Computed values

With r2SCAN, we obtain for trigonal AlGaNP (space group P3m1, trigonal) (remark: without LO-TO splitting) a highest-frequency Γ mode without LO–TO splitting of 675 cm⁻¹.
Calculations on rhombohedral Cl<sub>3</sub>InK (space group R3, rhombohedral) (biaxially strained by +1% in the (0001) plane) with PBEsol (remark: without LO-TO splitting) yield a highest-frequency Γ mode without LO–TO splitting of 247 cm⁻¹.
With Stillinger-Weber (force field), we obtain for HgZn3Se3Te (space group P3m1) (remark: without LO-TO splitting) a highest-frequency Γ mode without LO–TO splitting of 326 cm⁻¹.
Calculations on tetragonal MoV<sub>2</sub>Zn (space group P4/nmm, tetragonal) with MACE-MPA-0 (machine-learned potential) (remark: without LO-TO splitting) yield a highest-frequency Γ mode without LO–TO splitting of 264 cm⁻¹.
With PBEsol, we obtain for MgCuAl (space group I4mm) (remark: without LO-TO splitting) a highest-frequency Γ mode without LO–TO splitting of 283 cm⁻¹.
Calculations on rhombohedral HgK<sub>2</sub>P<sub>2</sub>Rb<sub>2</sub> (space group R-3m, rhombohedral) with r2SCAN (remark: without LO-TO splitting) yield a highest-frequency Γ mode without LO–TO splitting of 328 cm⁻¹.
With BLYP, we obtain for rhombohedral ordered Sr<sub>0.5</sub>Ca<sub>0.5</sub>Br (space group R-3m, rhombohedral) (+3% [1-100] uniaxial strain, lateral dimensions fixed) (remark: without LO-TO splitting) a highest-frequency Γ mode without LO–TO splitting of 166 cm⁻¹.
With PET-OMat-S (machine-learned potential), we obtain for Fe2Pd (space group Fd-3m) (remark: without LO-TO splitting) a highest-frequency Γ mode without LO–TO splitting of 351 cm⁻¹.
With PET-MAD-S 1.6 (machine-learned potential), we obtain for rhombohedral PRbSn (space group R3m, rhombohedral) (remark: without LO-TO splitting) a highest-frequency Γ mode without LO–TO splitting of 293 cm⁻¹.
Calculations on Mg2AuInSe4 (space group Cm) with PET-MAD-S 1.6 (machine-learned potential) (remark: without LO-TO splitting) yield a highest-frequency Γ mode without LO–TO splitting of 309 cm⁻¹.
Calculations on tetragonal CuMoPt (space group I4mm, tetragonal) with PET-OMAD-S (machine-learned potential) (remark: without LO-TO splitting) yield a highest-frequency Γ mode without LO–TO splitting of 247 cm⁻¹.
With PBEsol, we obtain for monoclinic ordered Mg<sub>0.25</sub>Zn<sub>0.25</sub>Cd<sub>0.5</sub>Te (space group Cm, monoclinic) (remark: without LO-TO splitting) a highest-frequency Γ mode without LO–TO splitting of 258 cm⁻¹.
With MACE-MPA-0 (machine-learned potential), we obtain for tetragonal GeIn<sub>2</sub>O (space group I-42d, tetragonal) (remark: without LO-TO splitting) a highest-frequency Γ mode without LO–TO splitting of 288 cm⁻¹.
Calculations on rhombohedral Ba<sub>4</sub>HIN<sub>2</sub> (space group R-3m, rhombohedral) (+2.25% [0001] uniaxial strain, lateral dimensions fixed) with r2SCAN (remark: without LO-TO splitting) yield a highest-frequency Γ mode without LO–TO splitting of 679 cm⁻¹.
With PBEsol, we obtain for tetragonal AsBSi<sub>2</sub> (space group I-42d, tetragonal) (ε<sub>biax</sub> = +1.5% in the (001) plane, all other strains zero) (remark: without LO-TO splitting) a highest-frequency Γ mode without LO–TO splitting of 714 cm⁻¹.
With PET-OMat-S+D3(BJ) (machine-learned potential), we obtain for monoclinic BaRb<sub>2</sub>Te<sub>4</sub>Th (space group P2/m, monoclinic) (remark: without LO-TO splitting) a highest-frequency Γ mode without LO–TO splitting of 135 cm⁻¹.